Compound  Space group  Case  Functional  Remark  Result
molybdenite (molybdenum(IV) sulfide)  P6_3/mmc, no. 194  F-O pair (F_S–O_S), 2H polytype, at the measured lattice, charge +1, atom: O with 3 Mo at 2.04 Å and 1 F at 2.38 Å, part of the defect  r2SCAN ΔSCF  such values missed their lab check  O 1s BE shift referenced to the oxygen-on-sulfur defect with charge 0 0.73 eV; initial-state O 1s binding-energy shift with respect to the O_S defect with charge 0 0.64 eV; core-hole screening contribution to the O 1s binding-energy shift with respect to substitutional O_S with charge 0 0.09 eV
gaseous Co(allyl)(CO)  -  name: (allyl)(carbonyl)cobalt  ωB97M-V//ωB97X-D3(BJ)  spin-contaminated  C 2p AO contribution to the ionized MO (vertical ionization) 71 %; Co 3d AO contribution to the ionized MO (vertical ionization) 12 %; Co 4s AO contribution to the ionized MO (vertical ionization) 9 %; residual weight of the vertically ionized orbital after projecting out the occupied free-atom shells 4 %; r_rms of the orbital vacated on vertical ionisation 2.0 angstrom
bare Cu(111) slab  -  reaction [C4H9S]* + Hf(OtBu)4 → OtBu* + [C4H9S]Hf(OtBu)3* (Hf(OtBu)4 = tetrakis(tert-butoxo)hafnium) at a full inhibitor layer of butanethiol (bound by BuSH → C4H9S* + ½ H2; 6.1 per nm²), less one molecule per cell,, 1.48 nm² supercell  r2SCAN+rVV10  a surface atom is drawn up, over an unknown barrier; an inhibitor lifts off the surface, over an unknown barrier; an unconfirmed saddle  reacting Hf-S distance at the transition state 2.68 angstrom; reacting Hf-O distance at the transition state 3.04 angstrom; reacting O-Cu distance at the transition state 1.80 angstrom; reacting S-Cu distance at the transition state 2.11 angstrom
amorphous 1:1:4 indium-gallium-zinc oxide  -  O atom (of a hydroxyl; neighbours Zn at 1.99 Å (which has 4 O), Zn at 2.04 Å (5 O), Zn at 2.14 Å (5 O); H at 0.984 Å; 0.98 Å from the defect) at interstitial H (charge +1; as a hydroxyl; nearest metals Zn at 2.3 Å, Zn at 2.4 Å, Zn at 2.4 Å, Zn at 2.6 Å and Zn at 2.7 Å), spectral broadening 1 eV, measured ZnO peak used as the energy calibration standard  r2SCAN with a full core hole  not checked against measurements; a learned potential made the glass; includes a lasting rearrangement of the glass  absolute height of the 1st of 2 peaks in the oxygen K-edge absorption spectrum 1.39 Mb; cross section at the 2nd of 2 maxima in the O K-edge NEXAFS 1.39 Mb
quartz (silicon dioxide)  P3_221, no. 154  Mg-vacancy pair (Mg_Si–V_O), charge -1, spin 1/2, about C1 symmetry, nucleus: O with 2 Si at 1.61 Å, 1.61 Å from the atom with the most spin  PBEsol on HSE06 geometries  -  isotropic ¹⁷O hyperfine constant A_iso -79.4 MHz; b(¹⁷O) in A∥ = a + 2b -7.98 MHz; ¹⁷O quadrupole coupling constant -5.23 MHz; site spin magnetisation (Voronoi-cell integration) 0.056 electrons
TiN (titanium mononitride)  Fm-3m, no. 225  solute Au atoms, rich limits from the elemental reference phases or the onset of spontaneous vacancy formation, neglecting secondary compound phases  optB86b-vdW on r2SCAN geometries  not checked against measurements  equilibrium interstitial diffusion activation energy Q in the Ti-rich limit, measured from its lowest-energy site 8.38 eV; equilibrium interstitial diffusion activation energy Q in the N-rich limit, measured from its lowest-energy site 8.63 eV
bare Mo(110) versus amorphous SiO2 with 4.1 OH per nm²  -  initial uptake of MoCl5 after the inhibitor acetylacetone (enol) (100 Pa; a full layer wherever it stays), precursor at 10 Pa  transition-state theory on r2SCAN+rVV10 (no better than guessing on published processes)  this method missed its lab check on sticking probabilities; first steps on ideal surfaces, not a film's selectivity; one patch of a glass that a learned potential made; the limits are for a further step that takes 1 s or no time; the slab has a lower form; this approach missed its lab check on selectivity; uptake on Mo(110) is rough; uptake on SiO2 may be too low  minimum log10 ratio of the uptake rate on Mo(110) to that on SiO2 at 400 °C -4.7; minimum log10 ratio of the uptake rate on Mo(110) to that on SiO2 at 550 °C -6.4; upper limit of log10 of the uptake rate on Mo(110) over that on SiO2 at 400 °C 1.8; upper limit of log10 of the uptake rate on Mo(110) over that on SiO2 at 550 °C 1.7
50% Zr-substituted polar orthorhombic HfO2 (Pca21) with layer-by-layer dopant filling of adjacent cation planes normal to a  -  zero stress, Hf16Zr16O64 supercell, single domain, axis 1 ∥ long axis, axis 3 ∥ P (fluorite reference)  DFT-HSE06  not checked against measurements  elastic stiffness C11 370 GPa; elastic stiffness C22 415 GPa; elastic stiffness C33 406 GPa; elastic stiffness C23 132 GPa; elastic stiffness C13 105 GPa; elastic stiffness C12 141 GPa
gas-phase ion-pair formation e⁻ + GaMe(OH) → GaMe⁺ + OH⁻ + e⁻  -  -  r2SCAN-D4//ωB97X-D3(BJ)  not checked against measurements  thermodynamic threshold energy at 0 K 9.16 eV
a parallel bilayer of WSe2 in AbA BcB stacking  -  sites lettered from the bottom, anions in capitals, in an applied vertical field D/ε0, positive upward, atoms held fixed, steps are vacuum above minus below, without the applied field's own drop  r2SCAN+rVV10  not checked against measurements  electrostatic potential jump at a displacement field of 2 V/nm 2166.6 mV
stack of HfO2/nitrided SiO2 on Si(001)  -  interface 4, the lower (001) face of Si against SiO2  DFT-HSE06  one small model of the interface; this method missed its lab check  ΔEV = EV(Si) − EV(a-SiO2) 3.95 eV; ΔEC = EC(a-SiO2) − EC(Si) 2.40 eV
an isolated pair of neutral Na and Ta atoms  -  lowest electronic state found, relative to the separate atoms  scalar-relativistic CCSD(T)  not checked against measurements; lacks spin-orbit coupling, which matters here  interatomic potential at 2 Å 2.210 eV; interatomic potential at 2.4 Å 0.062 eV; interatomic potential at 2.6 Å -0.339 eV
4H-silicon carbide  -  Ni replacing Si, 4H polytype, charge 0, spin 1, on the hexagonal site of Si, about Cs symmetry, nucleus: Si with 4 C at 1.88 to 1.89 Å, 3.1 Å from the atom with the most spin, mean of 2 alike  DD-PBE0 on HSE06 geometries  the isotropic part lacks core polarization  isotropic HFCC of ²⁹Si -5.90 MHz; ²⁹Si anisotropic hyperfine parameter b (with A∥ = a + 2b) -0.80 MHz
clean (010) face of orthorhombic NiSi (Pnma, shortest axis b)  -  Si atom (bonded to H and 3 C) of intact adsorbed SiHMe3, coverage 0.89 × 10¹⁴ cm⁻²  r2SCAN ΔSCF on r2SCAN+rVV10 geometries  not checked against measurements; the thin slab distorts; the surface is metastable, as it has a lower form  core-level Si 2p3/2 binding-energy shift (relative to Si bonded to H and 3 C in gaseous SiHMe3, after adding the adsorbate-free surface's work function) -0.81 eV; initial-state part of the Si 2p3/2 shift (relative to Si bonded to H and 3 C in gaseous SiHMe3, after adding the adsorbate-free surface's work function) 1.37 eV; final-state (screening) part of the Si 2p3/2 shift (relative to Si bonded to H and 3 C in gaseous SiHMe3, after adding the adsorbate-free surface's work function) -2.18 eV
conversion of Zn(OH)(OGa(OH)2(H2O))(H2O)2 into GaCl(OH)2(H2O) and Zn(OH)2(H2O)2 by reaction with HCl in water  -  undissociated species, c = 1 mol/L, pure H2O as implicit solvent only  r2SCAN-D4/SMD//B3LYP-D4  checked against only a few measurements  free-energy change ΔG from reactants to products at 25 °C 6.6 kJ mol⁻¹
pair of neutral Ni and La atoms in vacuum  -  lowest electronic state identified  scalar-relativistic r2SCAN  -  energy of the next electron configuration found above the lowest at 1 Å separation 0.72 eV; energy of the next electron configuration found above the lowest at 1.1 Å separation 0.47 eV; energy of the next electron configuration found above the lowest at 1.2 Å separation 0.25 eV; energy of the next electron configuration found above the lowest at 1.3 Å separation 0.13 eV; energy of the next electron configuration found above the lowest at 1.4 Å separation 0.12 eV; energy of the next electron configuration found above the lowest at 1.5 Å separation 0.19 eV
amorphous Ga2O3  -  Ga atom (bonded to 4 O; 3.97 Å from the defect) at interstitial H (charge -1; as a hydroxyl; nearest metals Ga at 2.6 Å, Ga at 2.6 Å, Ga at 2.8 Å, Ga at 2.9 Å and Ga at 3.1 Å)  DFT-r2SCAN  such values missed their lab check; a learned potential made the glass; metals trap two of the electrons, and in HSE06 such forms are almost never as stable as charge +1; includes a lasting rearrangement of the glass  ⁷¹Ga QCC (C_Q) 26.9 MHz; quadrupole asymmetry parameter η 0.49
cadmoselite (cadmium selenide)  -  interstitial Cr  DD-RSH-CAM  -  closest chromium–selenium distance, charge state +2 2.72 angstrom; closest chromium–selenium distance, charge state +1 2.84 angstrom
O_i in a supercell of m-HfO2(001) between TaC(001) electrode slabs  -  in HfO2 (monoclinic), d = 7.9 Å from the outer electrode plane at interface 1, 7.5x10^13 cm^-2  DFT-HSE06  one site in one model; the defect moves or rebonds away from this site; includes a wider rearrangement of the stack; a lone defect's would differ; only one void was searched; not checked against measurements  defect formation energy, EF set by the metal electrode, μ from the total energy of the O2 molecule -4.27 eV
Al7 In1 N8  Cm, no. 8  C replacing Al, ordered alloy, Wyckoff position 4b, coordinated by 4 N at an average distance of 1.89 Å  DFT-HSE06  this method missed its lab check on levels  zero-phonon transition energy for hole capture by the q = 0 defect 3.35 eV; E_rel (h⁺ capture at q = 0) 0.78 eV; mean energy of the phonons coupled to hole capture by a centre of charge 0 99 meV; lower-bound Huang-Rhys factor for capture of a hole by the defect with charge 0 7.9; ΔEb (classical, nonradiative hole capture, q = 0) 2.10 eV; emission peak energy for radiative hole capture in charge state 0 2.57 eV
SiI2 adsorbed on Si-terminated ZrSi2(021) (axes c < a < b)  -  -  optB88-vdW//rev-vdW-DF2  the same calculation in rev-vdW-DF2 missed its lab check on binding energies  adsorption free energy in the harmonic approximation at 200 °C and 10 Pa -1.09 eV; adsorption free energy in the harmonic approximation at 300 °C and 10 Pa -0.82 eV; adsorption free energy in the harmonic approximation at 400 °C and 10 Pa -0.56 eV
Cp adsorbed on Al-terminated Al3Ti(110)  -  -  RPBE//rev-vdW-DF2  the same calculation in rev-vdW-DF2 missed its lab check  formation energy ΔEf with respect to gaseous CH4 and H2 6.44 eV
the aqueous cleavage of the Si-Ge bond of SiH(GeH3)(OH)-GeH3 (a cluster model of SiGe) by HF2⁻  -  3 further explicit waters, etchant at 1 mol/L, associative path  LC-ωPBE-D3(BJ)/SMD//B3LYP-D4  this method missed its lab check; in ωB97M-V/SMD it lies below a neighboring minimum, so is no barrier from that side  relative Gibbs energy of TS4 (hydrogen transfer, 25 °C, separated reactants taken as zero) 48.9 kJ mol⁻¹
amorphous 4:1:1 indium-gallium-zinc oxide  -  In atom (bonded to 6 O; 3.13 Å from the defect) at interstitial H (charge +1; as a hydroxyl; nearest metals In at 2.7 Å, In at 2.7 Å, In at 2.8 Å, In at 3.0 Å and In at 3.1 Å)  DFT-r2SCAN  such values missed their lab check, which had only other elements; a learned potential made the glass; the structure isn't a minimum in HSE06; includes a lasting rearrangement of the glass  ¹¹⁵In NQCC (C_Q) 171 MHz; quadrupole asymmetry parameter η 0.84
epsilon-Cu3Sn  Pmmn  with the a axis shorter than b  DFT-r2SCAN  not checked against measurements  ballistic conductance per unit area across the (001) plane 0.735 ×10¹⁵ S/m²; ballistic conductance per unit area across the (100) plane 0.746 ×10¹⁵ S/m²; ballistic conductance per unit area across the (010) plane 0.802 ×10¹⁵ S/m²; ballistic conductance per unit area across the (110) plane 0.796 ×10¹⁵ S/m²; ballistic conductance per unit area across the (101) plane 0.784 ×10¹⁵ S/m²; ballistic conductance per unit area across the (011) plane 0.759 ×10¹⁵ S/m²
gas-phase reaction CH3CH(CH3)NCHCHNC(CH2)CH3 → CH3CHNCHCHNC(CH2)CH3 + CH3  -  -  optB88-vdW//PBE0-D3(BJ)  -  ΔH_rxn at 298 K 261.0 kJ mol⁻¹
wurtzite GaN co-doped with Sr (4.17% of cation sites) and Zr (4.17% of cation sites)  -  0 GPa, Ga44Sr2Zr2N48 quasirandom supercell, single configuration  DFT-PBEsol  not checked against measurements  unit-cell parameter a 3.233 angstrom; c 5.225 angstrom
CCCCO adsorbed on the Mo (110) facet  -  -  RPBE//rev-vdW-DF2  the same calculation in rev-vdW-DF2 missed its lab check  formation energy w.r.t. CH4(g) + H2O(g) + H2(g) 5.94 eV
gaseous AgCl(N2)⁺  -  doublet, cation of: chloro(dinitrogen)silver  ωB97X-D3(BJ)  -  internuclear separation R(Ag–Cl) 2.406 angstrom; silver–nitrogen distance (centre to ligand) 2.219 angstrom; bond angle ∠(Cl–Ag–N) 180 °
m-ZrO2(-111) hydroxylated with 4.5 bridging OH nm⁻²  -  reaction C2H3O2* + H2O → AcOH + OH* at a full inhibitor layer of acetic acid (bound by AcOH + OH* → C2H3O2* + H2O; 4.5 per nm²), 1.33 nm² supercell, gas pressure 10 Pa  transition-state theory on ωB97M-V//r2SCAN+rVV10  r2SCAN+rVV10 missed its lab check on layers' densities and losses; a higher saddle may lie on the way; the saddle may be that of another motion  Arrhenius parameter Ea for the rate constant from the adsorbed state at 250 °C 1.44 eV; log10 of the rate constant from the adsorbed state in s⁻¹ at 250 °C -1.1; log10(k_rev/s⁻¹) at 250 °C 11.7; log10 of the reactive sticking coefficient at 250 °C -9.6
gas-phase dissociative electron attachment e⁻ + Zr(OMe)4(CO) → Zr(OMe)4⁻ + CO  -  -  ωB97M-V//ωB97X-D3(BJ)  not checked against measurements  thermodynamic threshold energy at 0 K 0.63 eV
a-InGaZnO4 at a low density of 5.53 g/cm³  -  O atom (neighbours Ga at 1.85 Å (which has 4 O), Zn at 1.94 Å (5 O), In at 2.13 Å (6 O)), pristine, quenched model 1, 1 eV broadening, energies calibrated against the measured ZnO peak  r2SCAN with half a core hole  not checked against measurements; a learned potential made the glass  absolute height of the 1st of 2 peaks in the oxygen K-edge absorption spectrum 0.98 Mb; cross section at the 2nd of 2 maxima in the O K-edge NEXAFS 1.07 Mb